tetragonal MgMnSn in #129 by r²SCAN+rVV10 -> calculated density 5.30 g/cm³, E_compound − E_competing phases -3 meV atom⁻¹, cohesive energy (E_coh) 3.09 eV atom⁻¹, density of states at the Fermi level 0.35 per eV per atom
tetragonal LaOI in #129 by r²SCAN+rVV10 -> calculated density 5.94 g/cm³, E_compound − E_competing phases -183 meV atom⁻¹, cohesive energy (E_coh) 5.95 eV atom⁻¹
Ag4GeTe3 in R-3m by DFT-PBE -> calculated density 7.18 g/cm³, E_compound − E_competing phases 33 meV atom⁻¹, cohesive energy (E_coh) 2.67 eV atom⁻¹
rhombohedral (PH3S)(PH3Se) in #160 by r²SCAN+D4 -> calculated density 2.16 g/cm³, E_compound − E_competing phases -19 meV atom⁻¹